Simulation summary

HSE06 hybrid DFT run on Mg2CdAs2 in I41/acd finished: calculated energy band gap = 1.3 eV
r2SCAN+U run on Ni2Tb2O7 in Fd-3m finished: modulus of rigidity (G) = 114 GPa, Young's modulus = 290 GPa
r2SCAN meta-GGA run on antimony trifluoride (SbF3) in Pm-3m finished: formation energy = -2.3 eV atom⁻¹; vs experiment: SbF3 (Ama2): formation enthalpy -915.9 kJ/mol, or -2.373 eV/atom (298 K)
HSE06 with independent particles run on WCs2Se2S2 in Pnma, wavelength: 589 finished: α at 589 nm based on the HSE06 electronic structure = 0 per μm, electronic dielectric constant ε∞ (HSE06, IPA) = 4.64
r2SCAN meta-GGA run on ZnCu2P8 in P21/c finished: atomic volume = 17 Å^3/atom
r2SCAN+U run on CoNiO2 in P4/mmm finished: total magnetic moment per atom = 0.0 μB/atom
r2SCAN meta-GGA run on Ni2FeMo3N in Fd-3m finished: total magnetic moment per atom = 0.7 μB/atom
r2SCAN meta-GGA run on Ta3SiC in Cmcm finished: hyperbolic window width ΔE = 0.00 eV, chroma C* = 4, lightness L* = 77, CIELAB red–green component = 4, b* (yellowness/blueness) = 1, lowest plasma energy Ep over electric-field directions = 3.23 eV